Simulation summary

KTl2PaI8 [P2/m, no. 10] / r2SCAN+rVV10 / electric field gradient V_zz at Pa: -4.10 ×10²¹ V/m² / η_Q(Pa): 0.83
La2Y9Sc [P4/mmm, no. 123] / DFT-r2SCAN / La 5d PDOS at E_F (states/eV/La atom): 0.67 / La 4f PDOS at E_F (states/eV/La atom): 0.081 / Y 4d PDOS at E_F (states/eV/Y atom): 0.76 / Sc 3d PDOS at E_F (states/eV/Sc atom): 0.70
La4SbP3 [Pmmm, no. 47] / r2SCAN+rVV10 / CIE L*: 63 / CIE 1976 a* coordinate: 3 / b*: -3 / metric chroma C*_ab: 5
Ca2Ni3B6 [Cmmm, no. 65] / DFT-r2SCAN / reflectivity for light of wavelength 450 nm: 49 % / reflectivity for light of wavelength 550 nm: 56 % / reflectivity for light of wavelength 633 nm: 57 % / reflectivity for light of wavelength 650 nm: 57 %
YRh2Sn [I4/mmm, no. 139] / DFT-r2SCAN / maximum ρλ over the transport axes: 44.1 ×10⁻¹⁶ Ω m²
Ca2YPt [Amm2] / DFT-r2SCAN / reflectivity for light of wavelength 450 nm: 50 % / reflectivity for light of wavelength 550 nm: 61 % / reflectivity for light of wavelength 633 nm: 66 % / reflectivity for light of wavelength 650 nm: 67 %
AcSc(BO3)2 [R-3] / DFT-r2SCAN / shear modulus: 48.5 GPa / modulus of elasticity: 130 GPa / lateral contraction ratio ν: 0.34 / density ρ: 5.27 g/cm³ / B: 126 GPa / universal anisotropy index A^U: 2.4
TlGeAsO4 [P21/m] / r2SCAN+rVV10 / V/N: 17.8 A^3/atom
La5C2Cl9 [P-1, no. 2] / DFT-r2SCAN / C45: 0.5 GPa / C46: 0.4 GPa / C56: 0.2 GPa
Ti4IrGa [C2/m, no. 12] / DFT-r2SCAN / mean imaginary dielectric constant ε₂ due to interband transitions at wavelengths of 800 to 2500 nm: 38
Ca2Au3Ga [Fmmm, no. 69] / DFT-r2SCAN / interband part of Im ε(ω) at a photon energy of 3 eV: 7.0 / interband part of Im ε(ω) at a photon energy of 5 eV: 6.1
CoIrSn4 [P4/mmm, no. 123], Sn-119 Moessbauer spectrometry / DFT-r2SCAN / chemical isomer shift of tin relative to SnO2 or CaSnO3: 1.74 mm/s / quadrupole splitting ΔE_Q of Sn: -0.23 mm/s / electric field gradient V_zz at Sn: 2.64 ×10²¹ V/m² / η_Q(Sn): 0.63
SrCo(SeO4)2 [R-3] / r2SCAN+U / electric field gradient V_zz at Sr: 1.10 ×10²¹ V/m² / η_Q(Sr): 0.00 / abs(C_Q) for Sr: 8.10 MHz / highest pure quadrupole resonance frequency of strontium: 1.35 MHz / electric field gradient V_zz at Co: 9.37 ×10²¹ V/m² / η_Q(Co): 0.00
Li6I5Br [C2/m, no. 12] / r2SCAN+rVV10 / E_above_hull: 9 meV/atom / energy of cohesion: 2.96 eV/atom / density ρ: 4.10 g/cm³ / E_form (SOC): -1.405 eV/atom
La2WC2 [P42/mnm, no. 136] / DFT-r2SCAN / electric field gradient V_zz at La: -17.9 ×10²¹ V/m² / η_Q(La): 0.46 / abs(C_Q) for La: 89.0 MHz / highest pure quadrupole resonance frequency of lanthanum: 18.7 MHz / electric field gradient V_zz at W: -22.6 ×10²¹ V/m² / η_Q(W): 0.56
Ba2BiGaO6 [Fm-3m, no. 225] / DFT-r2SCAN / electric field gradient V_zz at Ba: 0.00 ×10²¹ V/m² / electric field gradient V_zz at Bi: 0.00 ×10²¹ V/m² / electric field gradient V_zz at Ga: 0.00 ×10²¹ V/m² / electric field gradient V_zz at O: 13.2 ×10²¹ V/m² / η_Q(O): 0.00 / abs(C_Q) for O: 8.14 MHz
CaLa2Y2 [P4/mbm, no. 127] / DFT-r2SCAN / avg. Bader charge (Ca): 1.20 e / avg. Bader charge (La): -0.22 e / avg. Bader charge (Y): -0.37 e
SrPdPtSi2 [I-4m2, no. 119] / DFT-r2SCAN / N(E_F) with SOC: 0.51 per eV per atom
Y2InP [R-3m, no. 166] / r2SCAN+rVV10 (remark: metallic, and in good metals electrons carry most of the heat) / PBEsol Wiedemann-Franz electronic thermal conductivity κ_el at 300 K: 14 W/(m·K) / ratio of bulk to shear moduli (K/G): 1.76 / speed of longitudinal sound waves: 4.75 km s⁻¹ / speed of sound (transverse waves): 2.70 km s⁻¹ / average sound speed v_avg: 3.01 km s⁻¹ / θ_D: 302 K / theoretical minimum κ_L: 0.64 W/(m·K)
Y2Mg5 [Ibam, no. 72] / DFT-r2SCAN / reflectivity for light of wavelength 450 nm: 51 % / reflectivity for light of wavelength 550 nm: 65 % / reflectivity for light of wavelength 633 nm: 70 % / reflectivity for light of wavelength 650 nm: 70 %
Pd7Ge2Te [I4/mmm, no. 139] / DFT-r2SCAN / interband part of Im ε(ω) at a photon energy of 0.5 eV: 42 / interband part of Im ε(ω) at a photon energy of 0.75 eV: 29 / interband part of Im ε(ω) at a photon energy of 1 eV: 30 / interband part of Im ε(ω) at a photon energy of 1.25 eV: 25 / interband part of Im ε(ω) at a photon energy of 1.5 eV: 20 / interband part of Im ε(ω) at a photon energy of 2 eV: 18
TlSr(CO3)2 [C2/c, no. 15] / DFT-r2SCAN / interband part of Im ε(ω) at a photon energy of 3 eV: 1.3 / interband part of Im ε(ω) at a photon energy of 5 eV: 1.0
Ta6Mn5Fe [Immm, no. 71] / DFT-r2SCAN / avg. Bader charge (Ta): 0.76 e / avg. Bader charge (Mn): -0.74 e / avg. Bader charge (Fe): -0.85 e
CoIrSb2 [P-3m1, no. 164] / DFT-r2SCAN / ω_p: 4.63 eV / rms band velocity at the Fermi level: 5.57 ×10⁵ m/s / ρ·λ: 13.3 ×10⁻¹⁶ Ω m² / lowest free-carrier plasma energy: 4.13 eV / ω_p,max: 4.87 eV / resistivity scaling figure of merit ρλ for the best axis: 12.3 ×10⁻¹⁶ Ω m²
RbTlMgF4 [I4mm, no. 107] / r2SCAN shifted to the HSE06 gap / refractive index at 589 nm (E ⊥ c): 1.68 / n_c(589 nm): 1.65
CaMg30ZnO32 [P4/mmm, no. 123] / DFT-r2SCAN / NN Mg–O separation: 2.01 Å / NN Zn–O separation: 2.01 Å / NN Ca–O separation: 2.21 Å
Tl2PaPuSe4 [P2/m] / DFT-HSE06 / calculated E_g (direct): 0.30 eV
LaMgAgAu [F-43m] / DFT-r2SCAN / ω_p: 5.13 eV / rms band velocity at the Fermi level: 5.08 ×10⁵ m/s / ρ·λ: 10.6 ×10⁻¹⁶ Ω m²
Sb2Po2Se [R-3m, no. 166] / r2SCAN+rVV10 / avg. Bader charge (Sb): 0.59 e / avg. Bader charge (Po): -0.23 e / avg. Bader charge (Se): -0.73 e
WCrIr2 [I4/mmm], 193Ir Mössbauer spectrum / DFT-r2SCAN / isomeric shift of iridium referred to Ir metal: 1.01 mm/s
MnRh2Cu [P4/mmm, no. 123] / DFT-r2SCAN / avg. Bader charge (Mn): 0.85 e / avg. Bader charge (Rh): -0.46 e / avg. Bader charge (Cu): 0.08 e
ScPdAl2 [Cmcm] / DFT-r2SCAN / V/N: 17.2 A^3/atom